DFT results

Crystal & Space group & Case & Functional & Result \\
\hline
orthorhombic silver gold bismuth oxide (AgAu$_2$BiO) & Imma, orthorhombic & - & r2SCAN+rVV10 & formation energy per atom 0.07 eV/atom \\
monoclinic ZnInGeN$_3$ & P2$_1$, monoclinic & - & r2SCAN & density ρ 6.45 g/cc; energy above the convex hull of competing phases 22 meV per atom; E$_{coh}$ per atom 3.92 eV/atom \\
orthorhombic iridium vanadium oxide (IrV$_2$O$_7$) & Pnma, orthorhombic & - & r2SCAN+rVV10 & computed energy band gap 0.00 eV \\
Na2TiO2S & Cmcm & - & r2SCAN+rVV10 & formation energy per atom -2.26 eV/atom \\
tetragonal thorium iron germanide (ThFe$_2$Ge$_2$) & I4/mmm, tetragonal & (105) surface & r2SCAN & surface energy per unit area 1.38 J m⁻² \\
hexagonal zinc molybdenum oxide (Zn$_3$MoO$_5$) & P6$_3$/mmc, hexagonal & - & r2SCAN & mean atomic volume 13.0 A^3/atom \\
tetragonal ZnRh$_2$SiS$_6$ & P4$_2$/nmc, tetragonal & - & r2SCAN+rVV10 & mean atomic volume 17.8 A^3/atom \\
monoclinic HfTiMnNiSi$_2$ & P2$_1$/m, monoclinic & - & r2SCAN+rVV10 & G-modulus 106 GPa; Young modulus 261 GPa \\